Task: estimate the r²SCAN result for Na₂Ga₁₁O₁₇ (R-3m).
Answer: E_form -2.01 eV per atom

Q: What does r²SCAN give for Pb₃In₂S₆ (C2/m)?
A: The ε(0) is 54.9.

Q: What does HSE06 give for RbLi₃Lu₂O₅ (Cmcm)?
A: The electronic dielectric constant is 3.22, the frequency of the softest optical mode at the Brillouin-zone center is 37 cm⁻¹ and the wavenumber of the highest vibrational mode at the Brillouin zone center with TO–LO splitting is 683 cm⁻¹.

Task: estimate the HSE06 result for LaY3O6 (Ia-3).
Answer: calculated minimum vertical gap between the valence and conduction bands 5.56 eV, calculated band gap including spin-orbit coupling 5.46 eV, volumetric mass density 5.32 g/cm^3 and energy above the lowest-energy combination of other phases 26 meV per atom

Q: What does HSE06 give for SiPS (Pnma)?
A: The calculated bandgap is 2.19 eV.

Q: What does r²SCAN+U give for the (0 1 0) surface plane of β′-lithium nickel phosphate (another cut) (remark: may be polar)?
A: The E_surf is 2.33 J m-2.

Q: What does r²SCAN give for the (21-30) surface plane of Rb₂KAg₉Au₆ (P6/mmm)?
A: The E_surf is 0.72 J m-2.

Q: What does r²SCAN+U give for Pb₄Fe₂Cr₃Sb₃O₁₆ (Cm)?
A: The bulk modulus K is 61 GPa.

Task: estimate the r²SCAN, of the electrons alone, at long wavelengths result for BiAsO3 (P-1).
Answer: birefringence Δn 0.140 and index of refraction (n) 2.255

Task: estimate the anisotropic Eliashberg theory in r²SCAN result for PdV2S6 (C2/m) (spin-orbit: if heavy).
Answer: superconducting transition temperature from anisotropic Eliashberg theory in r2SCAN, including any correction for spin-orbit coupling 0.0 K

Q: What does r²SCAN give for Pt13Ag3 (P-6m2)?
A: The magnetic moment is 0.00 μB/atom.

Q: What does PBEsol give for Ba₂LaAs₂Cl (P-3m1)?
A: The E_form is -1.65 eV per atom.